Simulation summary

Within r²SCAN, Lu12Mo4Fe18CoAl (space group No. 164) is found to have a V/N of 16 Å³ per atom. La2NiInO6 (space group P21/c) was studied in r2SCAN+U (remark: the magnetic order is undecided), where its magnetic moment per atom equals 0.1 μ_B/atom. Within r2SCAN+rVV10, CsRbKAuPb3Sn (space group No. 11) is found to have a shear modulus G of 9 GPa and a modulus of elasticity of 22 GPa. Re(NH3)2O(OH)2·2H2O (space group No. 2) was studied in HSE06, where its calculated direct band gap equals 0.99 eV.